First-principles data

Q: What does MACE-MPA-0 (machine-learned potential) give for palladium cobalt platinum germanide (PdCo2PtGe2) in Amm2 (at a pressure of 1.5 GPa)?
A: The average volume per atom is 13.7 A^3/atom.